First-principles data

Compound; Space group; Case; Theory; Remark; Result; expt.
SnCdSeTe; R3m; on the lattice of SnGeSeTe; r²SCAN; -; density of electronic states g(E) within roughly 0.2 eV on either side of the Fermi level 0.078 states/eV per atom; -
tetragonal Pb2TiHfO6; P4/mmm, tetragonal; -; LDA; -; ΔH_f -2.91 eV atom⁻¹; -
Bi2FeAlO6; R3; -; GGA-PBE; -; maximum spin magnetic moment on a single atom 4.147 Bohr magnetons; -
rhombohedral Ge9Si; R3m, rhombohedral; -; PET-MAD-S 1.6 (machine-learned potential); -; cell volume per atom 22.6 A^3/atom; -
triclinic Na4CuPdF8; P-1, triclinic; biaxial ε_∥ = -1.2%, (001) plane; r²SCAN; -; net magnetization 0.07 Bohr magnetons per atom; -
cubic Zr3Cu; Pm-3m, cubic; [111] axis strained uniaxially by -0.5%; revPBE; -; cell volume per atom 20.4 A^3/atom; -
scheelite HfGeO4; -; biaxial ε_∥ = +1.5%, (001) plane; GGA-PBEsol; -; CBM effective mass 0.74 m_0; -
tetragonal Ba2Zr6BCl17; I4/m, tetragonal; under 1 GPa pressure; GGA-PBEsol; -; relative volume variation -4.717 %; -
rocksalt AgCl; -; lattice fixed to that of NaCl; PBE+SOC; -; calculated direct gap E_g,dir 2.901 eV; unstrained AgCl (Fm-3m): smallest direct gap = 5.15 eV
monoclinic NiZn2O3; Cm, monoclinic; -; rigid-ion Morse (force field); not the ground state; "polycrystalline shear modulus in the Voigt-Reuss-Hill approximation 36.63 GPa; isotropic Young's modulus in the Voigt–Reuss–Hill (VRH) scheme 101.6 GPa; highest Γ-point phonon frequency of the simulation cell 663.7 1/cm; ν_H 0.386; aggregate compressional wave velocity V_P 5.941 km/s; v_t (polycrystal) 2.557 km/s"; -
tetragonal Sr2TiNbO6; P4/mmm, tetragonal; -; r²SCAN; -; cell volume per atom 12.6 A^3/atom; -
orthorhombic Mn3C; Cmcm, orthorhombic; under 6 GPa pressure; GGA-PBE; doubtful; cell volume per atom 8.9 A^3/atom; -